DFT results

formula & symmetry & case & theory & result & expt. \\
\hline
monoclinic Ge3Si & C2/m, No. 12 & - & DFT-r2SCAN & lattice constant a 13.15 Å; unit-cell edge length b 3.969 Å; cell length c 6.869 Å; calculated density 4.629 g/cc; average nearest-neighbor distance 2.404 Å; angle between the a and c axes of the conventional cell 100.0 ° & - \\
cubic Laves phase CaPt2 & - & - & DFT-r2SCAN & lattice constant a 7.660 Å & a = 7.629 Å (C15 Cu2Mg type) \\
In3GaSe3S & P3m1 & Si substituting for Ga, 1 in 4 & PBE+D3(BJ) & lattice constant a 3.934 Å; cell length c 16.40 Å; mean distance between the dopant and its 4 nearest neighbours 2.452 Å; change in average atomic volume -0.348 % & - \\
orthorhombic titanium monosilicide & Cmmm, No. 65 & Zr dopant on a Ti site, dopant: Zr, 12.5% & DFT (LDA) & lattice constant a 3.625 Å; unit-cell edge length b 4.158 Å; cell length c 3.782 Å; mean distance between the dopant and its 12 nearest neighbours 2.781 Å; change in average atomic volume 3.176 % & - \\
B3 zinc oxide & - & - & DFT-PBEsol & lattice constant a 4.558 Å & a = 4.463 Å (zinc blende) \\
tetragonal molybdenum monoarsenide & I41md, No. 109 & P dopant on an As site, 10% P-doped, under +0.5% (001) epitaxial strain & DFT-PBEsol & lattice constant a 3.343 Å; cell length c 11.33 Å; mean distance between the dopant and its 6 nearest neighbours 2.459 Å; change in average atomic volume -0.952 % & - \\
monoclinic NbWSi4 & C2/m, No. 12 & Ga dopant on a Si site (next to 2 Nb, 5 Si and 3 W), dopant: Ga, 8.33% & DFT-PBE & lattice constant a 8.743 Å; unit-cell edge length b 3.259 Å; cell length c 6.527 Å; mean distance between the dopant and its 10 nearest neighbours 2.694 Å; change in average atomic volume 1.170 % & - \\
tetragonal zirconium silicate & I41/amd, No. 141 & - & DFT (LDA) & lattice constant a 6.571 Å; cell length c 5.956 Å & a = 6.607, c = 5.982 Å (zircon) \\